Computed values

mercury telluride HgTe (Pnnm) by r2SCAN+rVV10 -> calculated band gap 0.44 eV; vs lab value: HgTe (F-43m): band gap 0.0 eV (300 K)
2H-NbS$_{2}$ by r2SCAN meta-GGA -> calculated band gap 0.19 eV; vs lab value: band gap 0 eV (2H, a metal, no gap)